DFT results

Compound; Method; Remark; Migration energy of the F–vacancy pair on Cu sites along [001] [eV]; Migration energy of the F–vacancy pair on Cu sites along [13̄0] [eV]; Fluorine interstitial migration energy in the [001] direction [eV]; Fluorine interstitial migration energy in the [13̄0] direction [eV]
GB diffusion of F in the Σ5 (310)[001] symmetric tilt GB of fcc Cu; GGA-PBEsol; the same calculation in r2SCAN missed its lab check; 0.66; 0.86; 0.33; 0.88